antipolar o-Hf₀.₅Zr₀.₅O₂ (Pbca) with 6.25% Al cation substitution compensated by 1.56% vacancies on the O sublattice, epitaxial constraint: polar phase (001), biaxial strain -2%, orientation of lowest energy for this phase, 1 SQS, Hf₁₅Zr₁₅Al₂O₆₃ by HSE06 on r2SCAN+rVV10 geometries (remark: not checked against measurements) => computed electronic band gap (counting any defect levels) 5.3 eV
antipolar o-ZrO₂ (Pbca) with 3.12% Ca cation substitution compensated by 1.56% vacancies on the O sublattice, relaxed lattice parameters and positions (zero stress), one Zr₃₁CaO₆₃ SQS, no configurational averaging by HSE06 on r2SCAN+rVV10 geometries (remark: not checked against measurements) => computed electronic band gap (counting any defect levels) 5.2 eV
layered hexagonal GaN, held flat, with Si substituted on 18.8% of cation sites and 6.25% of cation sites left vacant for charge compensation, relaxed lattice parameters and positions (zero stress), one Ga₃₆Si₉N₄₈ SQS, no configurational averaging by HSE06 on r2SCAN+rVV10 geometries (remark: this method missed its lab check) => computed electronic band gap (counting any defect levels) 2.9 eV
Al+Ta co-substituted ZrO₂ with the tetragonal P42/nmc structure (cation-site fractions: 3.12% Al, 3.12% Ta), relaxed lattice parameters and positions (zero stress), one Zr₃₀AlTaO₆₄ SQS, no configurational averaging by HSE06 hybrid DFT (remark: not checked against measurements) => computed electronic band gap (counting any defect levels) 5.7 eV